{"formula": "α-cristobalite SiO2(101) with a single-silanol density of 4.9 nm⁻²", "case": "band of the Hf-N stretch of N bonded to two C and Hf (mixed with the rock of CH3 bonded to C; one mode per cell) at the reacting site before the step O-Hf(NEtMe)(OH)2* + H2O → O-Hf(OH)3* + HNEtMe (earlier: Hf(NEtMe)4 binds at O-H and loses NEtMe as HNEtMe, then H2O replaces the grafted group's NEtMe with OH, releasing HNEtMe (twice)), 1.6 nm² supercell", "xc": "DFT-PBEsol", "mean length of the stretching bonds [Å]": 2.009}
{"formula": "OH-terminated Si(111) (one OH per surface Si atom)", "case": "band of the Si-O stretch of OH bonded to Si (mixed with the bend of OH bonded to Si; motion of the slab's own bonds; 5 modes per cell) at the reacting site after the step O-H* + HfCl4 → O-HfCl3* + HCl, 1.2 nm² supercell", "xc": "r2SCAN+rVV10", "remark": "an idealized termination; the product may have lower forms", "mean length of the stretching bonds [Å]": 1.658, "Cartesian force constant between the bond's two atoms (along the bond) [eV/Å²]": 24.2, "share of the named motion in the band [%]": 68}
{"formula": "(0001)-oriented β-Si3N4 with 6.0 NH2 and 6.0 NH surface species per nm²", "case": "band of the antisymmetric C-H stretch of CH2 bonded to C and N (mixed with the C-H stretch of CH3 bonded to N; one mode per cell) at the reacting site before the step N-Hf(NH2)(NEtMe)2* + NH3 → N-Hf(NH2)2(NEtMe)* + HNEtMe (earlier: Hf(NEtMe)4 binds at N-H and loses NEtMe as HNEtMe, then NH3 replaces the grafted group's NEtMe with NH2, releasing HNEtMe), 1.5 nm² supercell", "xc": "r2SCAN+rVV10", "mean length of the stretching bonds [Å]": 1.106, "Cartesian force constant between the bond's two atoms (along the bond) [eV/Å²]": 25.8, "share of the named motion in the band [%]": 71}